According to r²SCAN+rVV10, AlTe (aluminum monotelluride) in No. 160 has a bulk modulus of 25 GPa.
According to r2SCAN meta-GGA, Pt2ZrCa in No. 123 has a bulk modulus of 102 GPa.